Simulation summary

PBEsol on HSE06 geometries run on indium gallium zinc oxide (P2/m), Ag replacing Ga (Ag_Ga), Ga and Zn ordered in rows, charge -1, spin 1/2, about Cs symmetry, nucleus: In with 6 O at 2.16 to 2.23 Å, 3.68 Å from the atom with the most spin (remark: the isotropic part lacks core polarization) finished: ¹¹⁵In isotropic hyperfine constant = -14.2 MHz, ¹¹⁵In dipolar hyperfine coupling T (A∥ = A_iso + 2T) = 0.94 MHz
HSE06 hybrid DFT run on bixbyite diindium trioxide, Fe replacing In (Fe_In), charge +1, spin 2, on the In site with 6 O at a mean 2.19 Å, about C2 symmetry, nucleus: In with 6 O at 2.16 to 2.32 Å, 3.81 Å from the atom with the most spin, mean of 2 alike (remark: the isotropic part lacks core polarization) finished: ¹¹⁵In isotropic hyperfine constant = 10.8 MHz, ¹¹⁵In dipolar hyperfine coupling T (A∥ = A_iso + 2T) = 0.54 MHz